Task: estimate the r2SCAN on HSE06 geometries result for a silicon–silicon defect pair (Si_Hf–Si_Hf) in HfSiO4 (#141) (charge +3, spin 3/2, about C1 symmetry, nucleus: O with 1 Si at 1.64 Å and 2 Hf at 2.15 to 2.22 Å, 4.43 Å from the atom with the most spin).
Answer: ¹⁷O quadrupole coupling constant -2.24 MHz and atomic spin population (Voronoi partitioning) 0.073 electrons

Task: estimate the r2SCAN on HSE06 geometries result for a tantalum–lanthanum defect pair (Ta_Zr–La_Zr) in monoclinic ZrO2 (#14) (charge +1, spin 1/2, about C1 symmetry, nucleus: O with 3 Zr at 2.06 to 2.16 Å, 2.79 Å from the atom with the most spin) (remark: a lower, rearranged state exists; the sign means little, as η is near 1).
Answer: ¹⁷O quadrupole coupling constant -0.51 MHz

Task: estimate the r2SCAN on HSE06 geometries result for a vacancy–calcium defect pair (V_Ga–Ca_Ga) in β-Ga2O3 (charge -1, spin 1/2, on the Ga site with 4 O at a mean 1.84 Å and the Ga site with 6 O at a mean 2.00 Å, about C1 symmetry, nucleus: O with 3 Ga at 1.83 to 1.95 Å, 2.56 Å from the atom with the most spin).
Answer: ¹⁷O quadrupole coupling constant 6.85 MHz and atomic spin population (Voronoi partitioning) 0.014 electrons

Q: What does r2SCAN on HSE06 geometries give for a tantalum–gallium defect pair (Ta_Hf–Ga_Hf) in HfZrO4 (#7) (polar orthorhombic phase, Hf and Zr in alternate (001) planes, charge -1, spin 1/2, about C1 symmetry, nucleus: O with 1 Ta at 2.04 Å, 1 Zr at 2.13 Å and 1 Hf at 2.15 Å, 2.04 Å from the atom with the most spin)?
A: The ¹⁷O quadrupole coupling constant is 2.35 MHz and the atomic spin population (Voronoi partitioning) is 0.040 electrons.

Q: What does r2SCAN on HSE06 geometries give for a vacancy–lithium defect pair (V_Mg–Li_Mg) in MgO (#225) (charge -1, spin 1, about C2v symmetry, nucleus: O with 5 Mg at 2.02 to 2.07 Å, 3.06 Å from the atom with the most spin, mean of 2 alike)?
A: The ¹⁷O quadrupole coupling constant is 0.91 MHz and the atomic spin population (Voronoi partitioning) is 0.101 electrons.

Task: estimate the r2SCAN on HSE06 geometries result for a zirconium–hafnium defect pair (Zr_Si–Hf_Si) in low quartz (SiO2) (charge -1, spin 1/2, about C1 symmetry, nucleus: O with 2 Si at 1.61 to 1.62 Å, 3.58 Å from the atom with the most spin) (remark: a lower, rearranged state exists).
Answer: ¹⁷O quadrupole coupling constant -5.03 MHz and atomic spin population (Voronoi partitioning) 0.028 electrons

Q: What does r2SCAN on HSE06 geometries give for a niobium–calcium defect pair (Nb_Hf–Ca_Hf) in monoclinic HfO2 (#14) (charge 0, spin 1/2, about C1 symmetry, nucleus: O with 3 Hf at 2.04 to 2.16 Å, 2.61 Å from the atom with the most spin) (remark: this charge is never the stable one)?
A: The ¹⁷O quadrupole coupling constant is -1.97 MHz and the atomic spin population (Voronoi partitioning) is 0.118 electrons.

Task: estimate the r2SCAN on HSE06 geometries result for a zirconium–silicon defect pair (Zr_Al–Si_Al) in α-Al2O3 (charge -1, spin 1/2, about C1 symmetry, nucleus: O with 2 Al at 1.71 to 1.75 Å and 1 Zr at 2.11 Å, 2.11 Å from the atom with the most spin) (remark: this charge is never the stable one).
Answer: ¹⁷O quadrupole coupling constant -3.03 MHz and atomic spin population (Voronoi partitioning) 0.071 electrons